First-principles data

SrPtGe in P2_13 | DFT (PBEsol) | reflectance at 589 nm 49.68 % | optical constant n at 589 nm 2.945 | imaginary refractive index (589 nm) 2.801 | optical constant n at 193 nm 1.490 | imaginary refractive index (193 nm) 1.514
Mg7MnO8 in P4/mmm, +1% uniaxial strain along [110], other dimensions held | hybrid DFT (HSE06) | reflectance at 589 nm 6.169 % | optical constant n at 589 nm 1.661 | imaginary refractive index (589 nm) 0.000 | optical constant n at 193 nm 1.878 | imaginary refractive index (193 nm) 0.042
Cs5AuO2Te in P4/mmm, +1.5% uniaxial strain along [001] | SCAN+rVV10 | reflectance at 589 nm 13.27 % | optical constant n at 589 nm 2.146 | imaginary refractive index (589 nm) 0.015 | optical constant n at 193 nm 1.412 | imaginary refractive index (193 nm) 1.010
PdAuAg2Sn6 in P2 | DFT (r2SCAN) | reflectance at 589 nm 75.62 % | optical constant n at 589 nm 2.182 | imaginary refractive index (589 nm) 5.067 | optical constant n at 193 nm 0.736 | imaginary refractive index (193 nm) 1.887
WSn2O6 in P4_2/mnm | DFT (r2SCAN) (remark: doubtful: two programs disagree under PBEsol) | reflectance at 589 nm 19.88 %
Pd5ZnBi in P4/mmm, +3% biaxial strain in the (001) plane, other dimensions held | DFT (r2SCAN) | reflectance at 589 nm 63.95 % | optical constant n at 589 nm 2.475 | imaginary refractive index (589 nm) 3.923 | optical constant n at 193 nm 1.122 | imaginary refractive index (193 nm) 1.554
Ti6Al2O in P-3m1 | WC | reflectance at 589 nm 54.50 % | optical constant n at 589 nm 2.998 | imaginary refractive index (589 nm) 3.220 | optical constant n at 193 nm 1.641 | imaginary refractive index (193 nm) 1.999
Sr2LuInTe4 in P2/m | DFT (PBEsol) | reflectance at 589 nm 34.73 % | optical constant n at 589 nm 3.661 | imaginary refractive index (589 nm) 0.843 | optical constant n at 193 nm 1.000 | imaginary refractive index (193 nm) 2.027
Co4N in Pm-3m | DFT (r2SCAN) (remark: doubtful: two programs disagree under PBEsol) | reflectance at 589 nm 54.56 % | imaginary refractive index (589 nm) 3.116
IrRh6In in P4/mmm, +3% uniaxial strain along [001], other dimensions held | DFT (r2SCAN) | reflectance at 589 nm 76.42 % | optical constant n at 589 nm 2.465 | imaginary refractive index (589 nm) 5.459 | optical constant n at 193 nm 0.898 | imaginary refractive index (193 nm) 1.849
Ta4Mo3 in I4/mmm | WC | reflectance at 589 nm 56.32 % | optical constant n at 589 nm 3.523 | imaginary refractive index (589 nm) 3.436 | optical constant n at 193 nm 0.972 | imaginary refractive index (193 nm) 2.977
Sn2STe in R-3m | SCAN+rVV10 | reflectance at 589 nm 68.39 % | optical constant n at 589 nm 4.363 | imaginary refractive index (589 nm) 5.142 | optical constant n at 193 nm 0.864 | imaginary refractive index (193 nm) 1.634
Hf3In in P63/mmc | DFT (r2SCAN) | reflectance at 589 nm 49.30 % | optical constant n at 589 nm 2.863 | optical constant n at 193 nm 1.681 | imaginary refractive index (193 nm) 2.046
Ir2NiCuAl6 in Amm2, at 5 GPa | BEEF-vdW | reflectance at 589 nm 44.89 % | optical constant n at 589 nm 3.121 | imaginary refractive index (589 nm) 2.381 | optical constant n at 193 nm 1.881 | imaginary refractive index (193 nm) 2.431
FeCuSb2O6 in R3 | DFT (r2SCAN) (remark: doubtful: the cells may be in different spin or electronic states, so their differences needn't come from the stated change) | reflectance at 589 nm 18.11 % | optical constant n at 589 nm 2.446 | imaginary refractive index (589 nm) 0.271 | optical constant n at 193 nm 1.914 | imaginary refractive index (193 nm) 1.078
SnMoSe4 in C2/m | TASK | reflectance at 589 nm 26.00 % | optical constant n at 589 nm 2.040 | imaginary refractive index (589 nm) 1.336 | optical constant n at 193 nm 2.125 | imaginary refractive index (193 nm) 1.938
Ge3Si3C2 in Pmm2 | DFT (PBEsol) | reflectance at 589 nm 36.81 % | optical constant n at 589 nm 4.025 | imaginary refractive index (589 nm) 0.476 | optical constant n at 193 nm 1.347 | imaginary refractive index (193 nm) 2.853
ZrRuSi in P-62m, +4.5% uniaxial strain along [11-20], other dimensions held | DFT (r2SCAN) (remark: doubtful: the k-mesh, or the interpolation on it, may be too coarse) | reflectance at 589 nm 53.28 % | optical constant n at 589 nm 4.124 | imaginary refractive index (589 nm) 3.009
TiPdGe in Pnma, -1.5% biaxial strain in the (100) plane | TPSS | reflectance at 589 nm 54.44 % | optical constant n at 589 nm 3.349 | imaginary refractive index (589 nm) 3.239 | optical constant n at 193 nm 1.588 | imaginary refractive index (193 nm) 2.021
HgS in R3m | DFT (PBEsol) | reflectance at 589 nm 29.02 % | optical constant n at 589 nm 3.105 | imaginary refractive index (589 nm) 0.804 | optical constant n at 193 nm 2.252 | imaginary refractive index (193 nm) 1.505 [experimental value: HgS (cinnabar, P3121): refractive index = 2.854 (at 589 nm)]
TiAsSe4 in P2/m, on the lattice of TiAsS4 | rev-vdW-DF2 | reflectance at 589 nm 48.55 % | optical constant n at 589 nm 3.571 | imaginary refractive index (589 nm) 2.620 | optical constant n at 193 nm 0.756 | imaginary refractive index (193 nm) 1.988
In6P3AsSb2 in P3m1 | DFT (r2SCAN) | reflectance at 589 nm 37.74 % | optical constant n at 589 nm 3.950 | imaginary refractive index (589 nm) 0.937 | optical constant n at 193 nm 1.079 | imaginary refractive index (193 nm) 2.357
ZnTe in P6_3/mmc, at 4 GPa | vdW-DF2 | reflectance at 589 nm 33.10 % | optical constant n at 589 nm 3.503 | imaginary refractive index (589 nm) 0.817 | optical constant n at 193 nm 1.173 | imaginary refractive index (193 nm) 1.761 [experimental value: ZnTe (F-43m) at ambient pressure: refractive index = 3.1 (300 K, near band gap, long-wavelength side)]
PbSnO3 in P4/mbm | HSE06+BSE | reflectance at 589 nm 19.17 % | optical constant n at 589 nm 2.558